DFT results

Within r2SCAN meta-GGA, KGeNO (Pmmn) is found to have a ΔH<sub>f</sub> of -0.74 eV/atom.
Nb<sub>5</sub>Mo<sub>3</sub> (P4/mmm) was studied in DFT (PBEsol), where its volume equals 16.6 Å3/atom.
Within PBEsol+DMFT, Ti<sub>2</sub>PtAu (Cmmm) is found to have a maximum long-time d-shell magnetic moment in the paramagnetic phase of 0.320 μ_B, a max. instantaneous d moment of 1.665 μ_B and a quasiparticle mass enhancement of 1.319.
Within HSE06 hybrid DFT, SnHfSiGeO7 (P1) (remark: doubtful: it includes the strain energy of another functional's geometry) is found to have a mixing enthalpy with respect to C2 SnHfGe<sub>2</sub>O<sub>7</sub> and C2 SnHfSi<sub>2</sub>O<sub>7</sub> of 2.644 meV/atom.
Si<sub>2</sub>CSn (Fmm2) was studied in PET-MAD-S 1.6 (machine-learned potential), where its lowest zone-center optical phonon frequency (negative if imaginary) equals 153.8 cm^-1.
Within PET-OMAD-S (machine-learned potential), Nb<sub>2</sub>BP (P6<sub>3</sub>/mmc) (remark: without LO-TO splitting) is found to have a highest-frequency Γ mode without LO–TO splitting of 607 cm^-1.
Within HSE06 hybrid DFT, Sn<sub>5</sub>Si<sub>2</sub>C (P3m1) (at 2 GPa) is found to have a density of states within about 0.2 eV of the Fermi energy of 0.147 states/eV per atom.
Within HSE06 hybrid DFT, ScGaAu<sub>2</sub>O<sub>6</sub> (P2/m) is found to have a theoretical smallest valence-to-conduction band gap at the same k-point of 2.653 eV.
Within r2SCAN meta-GGA, Ag<sub>2</sub>ZnSnS<sub>3</sub>Te (Cm) is found to have a theoretical band gap of 0.34 eV.
Within r2SCAN meta-GGA, rock-salt MgSe (Fm-3m) (at 6 GPa) is found to have a mean phonon thermal conductivity κ<sub>ph</sub> at a temperature of 300 K of 20.83 W/(m·K) and an average lattice thermal conductivity of the isotopically pure crystal at 300 K of 21.91 W/(m·K).
Within HSE06 hybrid DFT, LiRh (P-6m2) is found to have a density of states within about 0.2 eV of the Fermi energy of 0.548 states/eV per atom.
Within HSE06 hybrid DFT, MnPt2 (Immm) (remark: not the ground state) is found to have a lowest zone-center optical phonon frequency (negative if imaginary) of 81.32 cm^-1.
Within HSE06 hybrid DFT, GaAlN<sub>2</sub> (Pmn2<sub>1</sub>) is found to have a theoretical band gap of 4.27 eV.
KNaAu<sub>2</sub>Te<sub>2</sub> (Amm2) was studied in DFT-LDA, where its theoretical smallest valence-to-conduction band gap at the same k-point equals 1.690 eV.
Within optPBE-vdW, Ag2InF5 (Immm) is found to have a theoretical band gap of 0.94 eV.
Within TM, NbRu2In (Fm-3m) is found to have a density of states within about 0.2 eV of the Fermi energy of 0.081 states/eV per atom.
Within sX-LDA, Na<sub>3</sub>TaSe<sub>4</sub> (I-42m) (at 3 GPa) is found to have a theoretical smallest valence-to-conduction band gap at the same k-point of 2.950 eV.
Sc<sub>2</sub>CrMn<sub>2</sub>Fe (C2/m) was studied in vdW-DF-cx (remark: doubtful: it includes the strain energy of another functional's geometry), where its ΔH<sub>f</sub> equals -0.01 eV/atom.
Within r2SCAN meta-GGA, LaGaSe<sub>2</sub> (P2<sub>1</sub>) (+3% isotropic strain within the (001) plane) (remark: without LO-TO splitting) is found to have a highest-frequency Γ mode without LO–TO splitting of 214 cm^-1.
Within r2SCAN meta-GGA, Mg<sub>3</sub>ZnS<sub>4</sub> (P4/mmm) is found to have a density of 3.217 g/cc, a nearest-neighbor distance averaged over all atoms of 2.558 Å, a cell length a of 3.651 Å, a unit-cell parameter c of 10.32 Å and an avg. NN distance at the S site (6 neighbors) of 2.581 Å.
Within PET-OMAD-S (machine-learned potential), Mg<sub>2</sub>La<sub>2</sub>Pd (I4/mmm) is found to have a Hill-averaged shear modulus G<sub>H</sub> of 12.96 GPa, a VRH-averaged elastic modulus E of 35.36 GPa, a C<sub>11</sub> of 50.80 GPa, a C<sub>12</sub> of 37.65 GPa, a C<sub>13</sub> of 40.09 GPa and a C<sub>33</sub> of 55.70 GPa.
Tl<sub>2</sub>MnCl<sub>5</sub>Br (I4mm) (in the Cs<sub>2</sub>MnCl<sub>5</sub>Br lattice) was studied in HSE06 hybrid DFT, where its highest spin moment of any atom equals 3.291 μ_B.
Within r2SCAN meta-GGA, LiTlSSe (I2<sub>1</sub>2<sub>1</sub>2<sub>1</sub>) is found to have a ΔH<sub>f</sub> of -0.76 eV/atom.
KTlS (P3m1) was studied in DFT (PBEsol), where its theoretical smallest valence-to-conduction band gap at the same k-point equals 1.630 eV.